DFT results

When the Hf_{Ti} defect in Cu4PtTi (F-43m, cubic) (1-in-4 replacement) is calculated with LDA (remark: doubtful: it includes the strain energy of another functional's geometry), the substitution energy E_sub is -0.91 eV.